First-principles data

| compound | symmetry | case | method | result |
|---|---|---|---|---|
| Sn2GePb2 | R-3m, rhombohedral | - | HISS | DOS within ~0.2 eV of EF 0.130 states/eV per atom |
| Zr2Si | I4/mcm, tetragonal | -0.8% biaxial strain in the (001) plane | mBEEF | DOS within ~0.2 eV of EF 0.482 states/eV per atom; energy relative to the unstrained structure 2.237 meV/atom; average in-plane stress (tensile positive) -2.163 GPa |
| MoP | P-6m2 | +1.5% biaxial strain in the (0001) plane | MS2 | DOS within ~0.2 eV of EF 0.427 states/eV per atom; avg. Fermi velocity vF 5.739 10⁵ m/s; energy relative to the unstrained structure 7.548 meV/atom; average in-plane stress (tensile positive) 5.447 GPa |
| NbPt2S6 | C2/m, monoclinic | - | rVV10 | DOS within ~0.2 eV of EF 0.613 states/eV per atom |